First-principles data

Q: What does r2SCAN give for a Ga atom (bonded to 4 O; 3.08 Å from the defect) at interstitial H (charge +1; as a hydroxyl; nearest metals Ga at 2.4 Å, In at 2.6 Å, In at 2.7 Å, In at 3.0 Å and Ga at 3.1 Å) in a-In-Ga-O (cation ratio In:Ga = 1:2) (remark: such values missed their lab check; a learned potential made the glass)?
A: The ⁷¹Ga QCC (C_Q) is 11.2 MHz and the η_Q is 0.68.

Q: What does r2SCAN give for an interstitial Ar atom in rutile GeO2?
A: The closest argon–oxygen distance, charge state 0 is 2.23 angstrom.

Q: What does rev-vdW-DF2 give for an ordered monolayer of the sulfonic acid C18H38O3S (R-SO3H → RSO3* + H*, R = octadecyl, H* on a surface anion) on bare tetragonal SrTiO3(001), SrO-ended (3.3 molecules per nm², 1 per cell) (remark: this kind of calculation missed its lab check)?
A: The height of the monolayer's topmost atom above that of the uncoated surface, excluding hydrogen atoms is 16.3 angstrom.

Q: What does HSE06 give for OH on As's site in free-standing monolayer arsenene (buckled honeycomb) (remark: depends on the cell's size; not checked against measurements)?
A: The formation energy when neutral (from O2 gas, H2 gas and solid As) is -0.57 eV and the E_f(q = 0) with μ_As from the pristine monolayer and other chemical potentials from the elements is -0.59 eV.

Task: estimate the r2SCAN result for an O atom (bonded to 2 In and 1 Zn; to 2 In, 1 Ga and 1 Zn without the defect; 3.11 Å from the defect) at interstitial H (charge -1; as H on metal; nearest metals Ga at 1.6 Å, Ga at 1.9 Å, Zn at 3.1 Å, In at 3.1 Å and Ga at 3.4 Å) in amorphous mixed oxide of indium, gallium and zinc in the atomic proportions 2:1:2 (remark: not checked against measurements; a learned potential made the glass; usually not the lowest form at this charge; includes a lasting rearrangement of the glass; without the cell's charged background, about 0.2 eV higher per unit of positive charge; with the core hole its sign may differ).
Answer: O 1s binding energy shift in the initial-state approximation, relative to the O mean in the pristine film -0.83 eV and initial-state oxygen 1s core-electron binding energy minus that of the same atom without the defect -0.64 eV

Q: What does HSE06 on r2SCAN geometries give for an O atom (bonded to 1 In, 2 Ga and 1 Zn at 1.91 to 2.28 Å) in amorphous In-Ga-Zn oxide (In:Ga:Zn = 1:1:4) (defect-free, quenched sample 6) (remark: such values missed their lab check; a learned potential made the glass)?
A: The nuclear quadrupole coupling constant C_Q of ¹⁷O is 2.68 MHz.

Q: What does rev-vdW-DF2 give for Al(CH3CH(CH2)CH3)3 adsorbed on Al/Ni-terminated NiAl(110) precovered with 6.1 Cl per nm² (supercell area of 1.64 nm²) (remark: this method missed its lab check on clean surfaces; the layer rearranges into a higher form than its reference, and a lower one may exist; an adsorbed state may be short-lived; it may split as it lands; the search may have missed a lower arrangement of the layer; it binds differently on the clean surface)?
A: The shift in adsorption energy vs. the clean surface (positive if weaker) is 0.25 eV.

Q: What does r2SCAN molecular dynamics give for the recoil ejection of W from the surface of initially adsorbate-free W(110) slab with H added at an areal density of 3.5 nm⁻² (W given momentum along the outward surface normal, 10 W-W and 1 W-H bonds to the rest of the surface, Δz = 1.06 Å below the highest atom, 0.85 nm² cell, 0 K) (remark: this method missed its lab check on differences between elements' cohesive energies; the free atom's calculated spin isn't the real one's; it passes close to another atom; from the kinematics of one elastic head-on hit from behind, so not a sputtering threshold)?
A: The min. He ion impact energy for threshold recoil is 129 eV, the min. Ne ion impact energy for threshold recoil is 30.2 eV, the min. Ar ion impact energy for threshold recoil is 18.4 eV, the min. Kr ion impact energy for threshold recoil is 12.5 eV, the min. Xe ion impact energy for threshold recoil is 11.1 eV and the incident e⁻ energy at the onset of ejection by direct momentum transfer is 577 keV.

Task: estimate the r2SCAN result for palladium impurity at the (11-21)[1-100] symmetric tilt boundary in hexagonal close-packed ruthenium (solute concentration at the boundary of 1 atom/0.84 nm²) (remark: this method missed its lab check).
Answer: minimum segregation energy over all sites, relative to a substitutional site in bulk Ru (negative if bound) -0.27 eV

Task: estimate the rev-vdW-DF2 result for Rh(100) with adsorbed CH3CHCH2.
Answer: nearest surface Rh distance from adsorbate C 2.13 angstrom, largest C-H bond length inside the adsorbate 1.12 angstrom and longest C–C bond in the adsorbed species 1.51 angstrom

Q: What does r2SCAN+rVV10//rev-vdW-DF2 give for tmm adsorbed on Hf/N-terminated HfN(100) (tmm: trimethylenemethane) (remark: the same calculation in rev-vdW-DF2 missed its lab check)?
A: The formation energy with CH4(g) and H2(g) as reference states is 2.32 eV.

Task: estimate the r2SCAN result for w-AlN with 6.25% Hf and 2.08% compensating vacancies on the cation sublattice ((0001)-oriented film at 0% epitaxial strain, biaxial, one Al44Hf3N48 special quasirandom structure, uniform switching through the hexagonal layered (h-BN-type) phase) (remark: not checked against measurements).
Answer: switching barrier E_b 358.3 meV per formula unit, E_reversed − E_initial (dopants fixed in place) 2.5 meV per formula unit and P_sp (half the switching charge along c) 128.2 μC/cm2

Q: What does PBEsol ΔSCF on r2SCAN+rVV10 geometries give for a B atom (bonded to 3 C, and to O of the surface) of intact adsorbed BMe3 on amorphous HfO2 with 6.7 OH groups/nm² (adsorption density 0.84 nm⁻²) (remark: not checked against measurements; one small patch, and a learned potential made the glass)?
A: The core-level B 1s binding-energy shift (relative to B bonded to 3 C in gaseous BMe3) is -3.03 eV.

Q: What does r2SCAN give for C on O's site next to Si on Al's site in α-Al2O3 (space group R-3c) (in its lowest form at each charge) (remark: the supercell may bias an open shell's anisotropy; not checked against measurements)?
A: The strain derivative of the formation energy in charge state 0 under tensile biaxial strain in the (001) plane is -80 meV/%, the minimum ∂E_form/∂ε over orientations, uniaxial tension along [100] with lateral relaxation, charge state 0 is -42 meV/% and the highest slope of formation energy vs. tensile strain among defect orientations, uniaxial stress along [100], charge 0 is -22 meV/%.

Task: estimate the RPBE//r2SCAN+rVV10 result for initially bare Ir(100), after adsorbing 0.9 F per nm² (1.18 nm² cell) (remark: r2SCAN+rVV10 missed its lab check on level shifts).
Answer: Φ 5.49 eV and work function change upon surface modification 0.09 eV

Q: What does DD-PBE0 on HSE06 geometries give for N on O's site next to Y on Zr's site in HfZrO4 (space group Pc) (polar orthorhombic phase, Hf and Zr in alternate (001) planes, charge +3, spin 1/2, on the O site with 1 Hf and 2 Zr at a mean 2.11 Å, about C1 symmetry, nucleus: O with 2 Hf at 2.06 to 2.36 Å and 2 Zr at 2.16 to 2.22 Å, 3.5 Å from the atom with the most spin) (remark: the sign means little, as η is near 1)?
A: The eQV_zz/h at the ¹⁷O nucleus is 0.99 MHz.